Calculated properties

Ni2IrPt [R-3m, no. 166] | DFT-r2SCAN | average partial charge on nickel by Bader partitioning: 0.33 e | average partial charge on iridium by Bader partitioning: -0.31 e | average partial charge on platinum by Bader partitioning: -0.36 e
La2Rh4Bi3 [Cmce] | DFT-r2SCAN | average partial charge on lanthanum by Bader partitioning: 1.46 e | average partial charge on rhodium by Bader partitioning: -0.74 e | average partial charge on bismuth by Bader partitioning: 0.01 e
Hf2TiRh3 [P-3m1, no. 164] | DFT-r2SCAN | average partial charge on hafnium by Bader partitioning: 1.62 e | average partial charge on titanium by Bader partitioning: 1.43 e | average partial charge on rhodium by Bader partitioning: -1.56 e
CdMnCr4S8 [F-43m] | DFT-r2SCAN | average partial charge on cadmium by Bader partitioning: 0.94 e | average partial charge on manganese by Bader partitioning: 1.24 e | average partial charge on chromium by Bader partitioning: 1.43 e | average partial charge on sulfur by Bader partitioning: -0.99 e
Sn2GeTe3 [P-3m1] | r2SCAN+rVV10 | average partial charge on tin by Bader partitioning: 0.68 e | average partial charge on germanium by Bader partitioning: 0.44 e | average partial charge on tellurium by Bader partitioning: -0.60 e
Ba2Mg4AlGe3 [P-4m2, no. 115] | DFT-r2SCAN | average partial charge on barium by Bader partitioning: 1.18 e | average partial charge on magnesium by Bader partitioning: 1.46 e | average partial charge on aluminum by Bader partitioning: -1.14 e | average partial charge on germanium by Bader partitioning: -2.35 e
Pd(NO3)2·2H2O [P21/c, no. 14] | r2SCAN+rVV10 | average partial charge on palladium by Bader partitioning: 1.04 e | average partial charge on nitrogen by Bader partitioning: 0.90 e | average partial charge on hydrogen by Bader partitioning: 0.65 e | average partial charge on oxygen by Bader partitioning: -0.68 e
ZrNiB4 [Pbam] | DFT-r2SCAN | average partial charge on zirconium by Bader partitioning: 1.87 e | average partial charge on nickel by Bader partitioning: 0.23 e | average partial charge on boron by Bader partitioning: -0.52 e
SrCa2Zn3 [P4/mmm, no. 123] | DFT-r2SCAN | average partial charge on strontium by Bader partitioning: 1.22 e | average partial charge on calcium by Bader partitioning: 1.29 e | average partial charge on zinc by Bader partitioning: -1.27 e
MgAu5Sb [P4/mmm, no. 123] | DFT-r2SCAN | average partial charge on magnesium by Bader partitioning: 1.66 e | average partial charge on gold by Bader partitioning: -0.45 e | average partial charge on antimony by Bader partitioning: 0.58 e
SrSb2F12 [P-1, no. 2] | r2SCAN+rVV10 | average partial charge on strontium by Bader partitioning: 1.79 e | average partial charge on antimony by Bader partitioning: 3.40 e | average partial charge on fluorine by Bader partitioning: -0.71 e
K3NaRu2O8 [C2/c, no. 15] | DFT-r2SCAN | average partial charge on potassium by Bader partitioning: 0.87 e | average partial charge on sodium by Bader partitioning: 0.90 e | average partial charge on ruthenium by Bader partitioning: 2.07 e | average partial charge on oxygen by Bader partitioning: -0.96 e
Cs2CoTeO6 [C2/m, no. 12] | r2SCAN+U | average partial charge on cesium by Bader partitioning: 0.90 e | average partial charge on cobalt by Bader partitioning: 1.60 e | average partial charge on tellurium by Bader partitioning: 3.28 e | average partial charge on oxygen by Bader partitioning: -1.11 e
NaCeRhH6 [F-43m, no. 216] | DFT-r2SCAN | average partial charge on sodium by Bader partitioning: 0.85 e | average partial charge on cerium by Bader partitioning: 1.79 e | average partial charge on rhodium by Bader partitioning: -0.07 e | average partial charge on hydrogen by Bader partitioning: -0.43 e
CaNiPt [Imma] | DFT-r2SCAN | average partial charge on calcium by Bader partitioning: 1.34 e | average partial charge on nickel by Bader partitioning: -0.24 e | average partial charge on platinum by Bader partitioning: -1.11 e
GdAl2Si2 [P-3m1] | DFT-r2SCAN | average partial charge on gadolinium by Bader partitioning: 1.48 e | average partial charge on aluminum by Bader partitioning: 1.80 e | average partial charge on silicon by Bader partitioning: -2.55 e
Mg2BrCl3 [R-3m] | r2SCAN+rVV10 | average partial charge on magnesium by Bader partitioning: 1.73 e | average partial charge on bromine by Bader partitioning: -0.83 e | average partial charge on chlorine by Bader partitioning: -0.88 e
La5IrS4 [I4/m, no. 87] | r2SCAN+rVV10 | average partial charge on lanthanum by Bader partitioning: 1.60 e | average partial charge on iridium by Bader partitioning: -2.03 e | average partial charge on sulfur by Bader partitioning: -1.49 e
CaYAg6 [C2/m, no. 12] | DFT-r2SCAN | average partial charge on calcium by Bader partitioning: 1.38 e | average partial charge on yttrium by Bader partitioning: 1.70 e | average partial charge on silver by Bader partitioning: -0.51 e
Ca2NiPt4Si3 [P-4m2, no. 115] | DFT-r2SCAN | average partial charge on calcium by Bader partitioning: 1.44 e | average partial charge on nickel by Bader partitioning: 0.13 e | average partial charge on platinum by Bader partitioning: -1.48 e | average partial charge on silicon by Bader partitioning: 0.98 e
Mg4AuIn3 [P4/mmm, no. 123] | DFT-r2SCAN | average partial charge on magnesium by Bader partitioning: 1.49 e | average partial charge on gold by Bader partitioning: -2.03 e | average partial charge on indium by Bader partitioning: -1.31 e
BaF3 [P21/m, no. 11] | DFT-r2SCAN | average partial charge on barium by Bader partitioning: 1.75 e | average partial charge on fluorine by Bader partitioning: -0.58 e
Sr3Y2BiCu3FeO12 [Amm2, no. 38] | r2SCAN+U | average partial charge on strontium by Bader partitioning: 1.60 e | average partial charge on yttrium by Bader partitioning: 2.24 e | average partial charge on bismuth by Bader partitioning: 1.75 e | average partial charge on copper by Bader partitioning: 1.11 e | average partial charge on iron by Bader partitioning: 1.77 e | average partial charge on oxygen by Bader partitioning: -1.34 e
LaY2N3 [C2/m, no. 12] | DFT-r2SCAN | average partial charge on lanthanum by Bader partitioning: 1.78 e | average partial charge on yttrium by Bader partitioning: 1.98 e | average partial charge on nitrogen by Bader partitioning: -1.91 e
LaSc2 [P-3m1] | DFT-r2SCAN | average partial charge on lanthanum by Bader partitioning: -0.21 e
Tl2Mn3F8 [C2/m, no. 12] | r2SCAN+U | average partial charge on thallium by Bader partitioning: 0.88 e | average partial charge on manganese by Bader partitioning: 1.64 e | average partial charge on fluorine by Bader partitioning: -0.84 e
germanium phosphide [R-3m, no. 166] | r2SCAN+rVV10 | average partial charge on germanium by Bader partitioning: 0.52 e | average partial charge on phosphorus by Bader partitioning: -0.52 e
CaAu4Ga2 [I4/mmm, no. 139] | DFT-r2SCAN | average partial charge on calcium by Bader partitioning: 1.46 e | average partial charge on gold by Bader partitioning: -0.63 e | average partial charge on gallium by Bader partitioning: 0.53 e
ScCu5Zn7 [Imm2, no. 44] | DFT-r2SCAN | average partial charge on scandium by Bader partitioning: 1.61 e | average partial charge on copper by Bader partitioning: -0.30 e | average partial charge on zinc by Bader partitioning: -0.01 e
cobalt hydroxychloride [C2/m, no. 12] | r2SCAN+U | average partial charge on cobalt by Bader partitioning: 1.40 e | average partial charge on oxygen by Bader partitioning: -1.28 e | average partial charge on hydrogen by Bader partitioning: 0.58 e | average partial charge on chlorine by Bader partitioning: -0.72 e
GdY2Cu3In3 [Amm2] | DFT-r2SCAN | average partial charge on gadolinium by Bader partitioning: 1.43 e | average partial charge on yttrium by Bader partitioning: 1.61 e | average partial charge on copper by Bader partitioning: -1.04 e | average partial charge on indium by Bader partitioning: -0.51 e
Ba4LuMn3O12 [R-3m, no. 166] | r2SCAN+U | average partial charge on barium by Bader partitioning: 1.61 e | average partial charge on lutetium by Bader partitioning: 2.20 e | average partial charge on manganese by Bader partitioning: 1.97 e | average partial charge on oxygen by Bader partitioning: -1.21 e